Crystal; Symmetry; System; Functional; Result
CuTeCl6; C2, #5; -; DFT-r2SCAN; magnetic moment per atom 0.00 μB per atom
CuMgF4; P21/c; bands: r2scan; constrained RPA (on r²SCAN's bands without spin); "U_cRPA (frontier d bands) 2.9 eV; U/W for the frontier d manifold in the constrained random-phase approximation 7.57; ratio (cost of electron transfer between two ions)/(orbital broadening by hopping) 8.62"
LiTl2FeCl6; Fm-3m, #225; -; r²SCAN+U+rVV10; formation enthalpy -1.33 eV per atom
Lu2PtSi; Amm2, #38; -; DFT-r2SCAN; "mass per unit volume 11.49 g/cm3; decomposition energy (negative if stable) 2 meV/atom; cohesive energy 5.86 eV per atom; N(EF) 0.57 per eV per atom"